First-principles data

β-Si3N4(0001) with 6.0 NH2 and 6.0 NH per nm², etch step (*N)2(*NH)SiF + HF(g) + H2O(g) → (*N)(*NH)SiF2 + *NH + H2O(g) (HF breaking the Si-N back bond (to *N), with H2O as the proton's relay), 1.50 nm² cell by ωB97M-V//r²SCAN+rVV10 (remark: not checked against measurements) → total binding energy of the two co-adsorbed molecules before reaction (negative if bound) -1.23 eV, E_rxn, isolated reactants to isolated products 0.11 eV, lowest reaction energy found among the sites, separated reactants to separated products -0.24 eV, ΔE_rxn (separated reactants → adsorbed products, before desorption) -0.34 eV